Formula	Symmetry	System	Functional	Result
Al3VZr2	R-3m	Ge substitutional on Al (Ge_Al), site fraction 1/12	SCAN+rVV10	DOS near EF (about ±0.4 eV) 0.816 states/eV per atom
14H-PbI2	-	nanosheet, 4L	HSE06 hybrid DFT	E_vac − E_VBM 6.70 eV
MoZrSi	Pnma	(0 0 1) facet, 8.2 Å thick film	GGA-PBEsol	theoretical band gap 0.00 eV
PtZr6Ge2	P31m	neutral native Pt interstitial (Pt_i), 27 atoms/cell	HSE06 hybrid DFT	DOS near EF (about ±0.4 eV) 0.637 states/eV per atom